Simulation summary

monoclinic SbSeS (space group C2/m, No. 12), 1 GPa by PBE+D3(BJ) -> cell parameter a 15.76 Å, b 3.956 Å, unit-cell edge length c 11.18 Å, crystal density 5.503 g/cm3, mean nearest-neighbor separation 2.464 Å, distance from selenium to the closest atom in its first coordination shell 2.387 Å
MoTe$_{2}$ (molybdenum(IV) telluride), sheet by DFT-PBE -> cell parameter a 3.545 Å, mean nearest-neighbor separation 2.730 Å, height difference Δz between the highest and lowest atoms 3.612 Å, distance from tellurium to the closest atom in its first coordination shell 2.730 Å, d$_{max}$ from Te to its first coordination shell 2.730 Å
trigonal TaMoN$_{2}$ (space group P3m1, No. 156), -0.5% [0001] uniaxial strain by DFT (r2SCAN) -> cell parameter a 2.893 Å, unit-cell edge length c 11.48 Å, crystal density 12.18 g/cm3, mean nearest-neighbor separation 2.184 Å, distance from molybdenum to the closest atom in its first coordination shell 2.142 Å, d$_{max}$ from Mo to its first coordination shell 2.228 Å
hexagonal GdIr$_{3}$B$_{3}$Si (space group P6$_{3}$/m, No. 176) by PBE+U -> cell parameter a 7.741 Å, unit-cell edge length c 4.001 Å
orthorhombic Ti$_{2}$NbMoAl$_{12}$ (space group Pmmm, No. 47), biaxial ε$_{∥}$ = -1.5%, (100) plane by DFT-PBEsol -> cell parameter a 3.839 Å, b 7.488 Å, unit-cell edge length c 8.385 Å, crystal density 4.190 g/cm3, mean nearest-neighbor separation 2.677 Å, distance from titanium to the closest atom in its first coordination shell 2.676 Å
monoclinic ZrMoN$_{2}$ (space group C2/m, No. 12), biaxial ε$_{∥}$ = -0.8%, (001) plane by DFT-PBEsol -> cell parameter a 15.11 Å, b 2.999 Å, unit-cell edge length c 5.766 Å, crystal density 8.207 g/cm3, mean nearest-neighbor separation 2.172 Å, distance from molybdenum to the closest atom in its first coordination shell 2.121 Å
Pb2CGe (space group P-4m2) by DFT-PBE -> cell parameter a 4.071 Å, crystal density 8.033 g/cm3, mean nearest-neighbor separation 2.489 Å, distance from carbon to the closest atom in its first coordination shell 2.406 Å, d$_{max}$ from C to its first coordination shell 2.406 Å
trigonal Au$_{2}$SrSnO$_{4}$ (space group P$\bar{3}$m1, No. 164) by DFT (LDA) -> cell parameter a 3.535 Å, unit-cell edge length c 12.19 Å, crystal density 8.364 g/cm3, mean nearest-neighbor separation 2.039 Å, distance from strontium to the closest atom in its first coordination shell 2.403 Å, d$_{max}$ from Sr to its first coordination shell 2.403 Å
hexagonal ordered W$_{0.5}$Mo$_{0.5}$PBr (space group P$\bar{6}$m2, No. 187), 1 GPa by rev-vdW-DF2 -> cell parameter a 3.211 Å, unit-cell edge length c 12.33 Å, crystal density 7.565 g/cm3, mean nearest-neighbor separation 2.547 Å, distance from phosphorus to the closest atom in its first coordination shell 2.454 Å, d$_{max}$ from P to its first coordination shell 2.454 Å
trigonal MgZn$_{5}$O$_{6}$ (space group P3m1, No. 156) by DFT (r2SCAN) -> cell parameter a 3.247 Å, unit-cell edge length c 15.59 Å, crystal density 5.217 g/cm3, mean nearest-neighbor separation 1.972 Å, distance from oxygen to the closest atom in its first coordination shell 1.960 Å, d$_{max}$ from O to its first coordination shell 1.990 Å
Nb3Sn (space group Pm-3m), at 3 GPa by DFT (r2SCAN) -> cell parameter a 4.187 Å, crystal density 8.988 g/cm3, mean nearest-neighbor separation 2.961 Å, distance from niobium to the closest atom in its first coordination shell 2.961 Å, d$_{max}$ from Nb to its first coordination shell 2.961 Å, dilatation ΔV/V -1.722 %; vs lab value: Nb3Sn (Cr3Si type, Pm-3n) at ambient pressure: density = 8.95 g/cm³
tetragonal WMoIrO$_{9}$ (space group P4mm, No. 99), 12 GPa by DFT-PBEsol -> cell parameter a 3.712 Å, unit-cell edge length c 11.13 Å, crystal density 6.667 g/cm3, mean nearest-neighbor separation 1.854 Å, distance from oxygen to the closest atom in its first coordination shell 1.846 Å, d$_{max}$ from O to its first coordination shell 1.869 Å
tetragonal LiAgS (space group P4/nmm, No. 129) by DFT-PBEsol -> cell parameter a 3.805 Å, unit-cell edge length c 6.380 Å, crystal density 5.279 g/cm3, mean nearest-neighbor separation 2.444 Å
Ga5AlN2P4 (space group Cm), -1% uniaxial strain along [010] by DFT-PBEsol -> cell parameter a 13.57 Å, b 3.584 Å, unit-cell edge length c 8.588 Å, crystal density 4.356 g/cm3, mean nearest-neighbor separation 2.126 Å, distance from nitrogen to the closest atom in its first coordination shell 1.970 Å
orthorhombic CoNi$_{3}$Si$_{8}$ (space group Cmmm, No. 65), biaxial ε$_{∥}$ = +1%, (001) plane by DFT-PBEsol -> cell parameter a 7.646 Å, b 10.80 Å, unit-cell edge length c 3.765 Å, crystal density 4.909 g/cm3, mean nearest-neighbor separation 2.314 Å, distance from nickel to the closest atom in its first coordination shell 2.328 Å
matlockite (PbFCl), biaxial ε$_{∥}$ = -3%, (001) plane by DFT-PBE -> cell parameter a 4.019 Å, unit-cell edge length c 7.744 Å, crystal density 6.947 g/cm3, mean nearest-neighbor separation 2.719 Å, distance from fluorine to the closest atom in its first coordination shell 2.546 Å, d$_{max}$ from F to its first coordination shell 2.546 Å; vs lab value: unstrained PbFCl (matlockite, P4/nmm): a = 4.106, c = 7.23 Å (299 K, X-ray diffraction), density = 7.111 g/cm³ (calculated from cell, X-ray)
wurtzite AlN (space group P63mc), +3% uniaxial strain along [11-20] by DFT-PBEsol -> cell parameter a 3.116 Å, unit-cell edge length c 4.950 Å, crystal density 3.210 g/cm3, mean nearest-neighbor separation 1.895 Å, distance from nitrogen to the closest atom in its first coordination shell 1.895 Å, d$_{max}$ from N to its first coordination shell 1.908 Å; vs lab value: unstrained AlN (P63mc): a = 3.11, c = 4.982 Å (fully relaxed), density = 3.255 g/cm³ (ceramic, 98-99.8% purity)
ZnFeAlO4 (space group Imma) by PBE+U -> cell parameter a 5.860 Å, b 5.947 Å, unit-cell edge length c 8.390 Å
orthorhombic MgGdEuP$_{2}$ (space group Cmc2$_{1}$, No. 36) by PBE+U -> cell parameter a 4.129 Å, b 15.25 Å, unit-cell edge length c 7.702 Å
trigonal LiNbO$_{2}$ (lithium niobite) (space group P3m1, No. 156), 6 GPa by PBE+D3(BJ) -> cell parameter a 2.858 Å, unit-cell edge length c 21.07 Å, crystal density 5.875 g/cm3, mean nearest-neighbor separation 2.041 Å, distance from oxygen to the closest atom in its first coordination shell 1.909 Å, d$_{max}$ from O to its first coordination shell 2.145 Å
orthorhombic ordered PbZr$_{0.5}$Ti$_{0.5}$O$_{3}$ (space group Pmm2, No. 25) by DFT-PBE -> cell parameter a 4.066 Å, b 5.776 Å, unit-cell edge length c 5.943 Å, crystal density 7.728 g/cm3, mean nearest-neighbor separation 2.050 Å
monoclinic ordered ZnSnP$_{1.5}$As$_{0.5}$ (space group C2, No. 5), biaxial ε$_{∥}$ = +2%, (010) plane by DFT-PBEsol -> cell parameter a 12.98 Å, b 5.549 Å, unit-cell edge length c 5.794 Å, crystal density 4.767 g/cm3, mean nearest-neighbor separation 2.427 Å, distance from phosphorus to the closest atom in its first coordination shell 2.375 Å
hexagonal NaScF$_{4}$ (sodium tetrafluoroscandate) (space group P$\bar{6}$, No. 174) by DFT (r2SCAN) -> cell parameter a 5.803 Å, unit-cell edge length c 6.488 Å, crystal density 3.789 g/cm3, mean nearest-neighbor separation 2.174 Å, distance from fluorine to the closest atom in its first coordination shell 2.123 Å, d$_{max}$ from F to its first coordination shell 2.692 Å
tetragonal Cs$_{2}$CaSnBr$_{6}$ (space group P4/mmm, No. 123) by DFT-PBE -> cell parameter a 5.846 Å, unit-cell edge length c 11.69 Å, crystal density 3.758 g/cm3, mean nearest-neighbor separation 3.144 Å, distance from tin to the closest atom in its first coordination shell 2.923 Å, d$_{max}$ from Sn to its first coordination shell 2.974 Å